* MgP4(100) surface (P21/c): the study of adsorption in HSE06 (starting from r²SCAN+rVV10's structures) adsorption energy E_ads of CO calculated with the HSE06 hybrid functional -0.37 eV
* Ti3GeO8(100) surface (Cmmm), slab: large: the study of adsorption in HSE06 (starting from r²SCAN's structures) adsorption energy E_ads of CO calculated with the HSE06 hybrid functional -0.42 eV